Computed values

Crystal & Case & Functional & Remark & log10 θ_mol,eq (fractional, non-reactive) at 400 °C \\
\hline
a-SiO2 in the dried state (surface concentration of free OH: 1.4/nm²) with Si sites that are strained and exposed & MoO2Cl2 adsorbed on a full inhibitor layer of (dimethylamino)trimethylsilane (bound by SiMe3(NMe2) → SiC3H9* + C2H6N*; 0.7 per nm²), 1.45 nm² cell, gas at 10 Pa & transition-state theory on HSE06-D3(BJ)//r²SCAN+rVV10 & not checked against measurements; one patch of a glass that a learned potential made; the slab has a lower form; with estimated vibrations & -5.7 \\
bare W(110) & MoCl5 adsorbed on a full inhibitor layer of iodoethane (bound by EtI → C2H4* + I* + ½ H2; 2.7 per nm²), 1.48 nm² cell, gas at 10 Pa & transition-state theory on optB88-vdW//r²SCAN+rVV10 & not checked against measurements; it binds more strongly between the inhibitors; the adsorbed precursor is ionized, so this holds only at about one per cell; with estimated vibrations & -2.0 \\